{"compound": "(010) monoclinic Rb2Li2PbO4 surface", "space_group": "C2/m, No. 12", "system": "film thickness 5.1 Å", "method": "DFT-r2SCAN", "surface energy per unit area [J/m2]": 1.08}
{"compound": "(11-20) hexagonal germanium carbide surface", "space_group": "P-6m2, No. 187", "system": "film thickness 8.0 Å", "method": "DFT (LDA)", "remark": "doubtful: it includes the strain energy of another functional's geometry", "surface energy per unit area [J/m2]": 2.02}
{"compound": "PbSnS2", "space_group": "Pmmn", "system": "(100) surface, 4.1 Å film", "method": "DFT-HSE06", "remark": "doubtful: it includes the strain energy of another functional's geometry", "surface energy per unit area [J/m2]": 0.06}
{"compound": "(001) tetragonal TiTa surface", "space_group": "P4/nmm, No. 129", "system": "film thickness 19.3 Å", "method": "r2SCAN+rVV10", "remark": "doubtful: it includes the strain energy of another functional's geometry", "surface energy per unit area [J/m2]": 1.81}